Simulation summary

formula  case  functional  conductivity mass with 10²¹ electrons per cm³ at 600 K [mₑ]  complexity factor with 10²¹ electrons per cm³ at 600 K  peak power factor with electrons at 600 K for 10 fs along the best axis [μW/(cm K²)]  conductivity mass with 10²¹ holes per cm³ at 600 K [mₑ]  complexity factor with 10²¹ holes per cm³ at 600 K  peak power factor with holes at 600 K for 10 fs along the best axis [μW/(cm K²)]
α-PdCl₂  temperature: 600, doping: 21  DFT-r2SCAN  1.86  6.2  222.2  1.91  0.9  19.9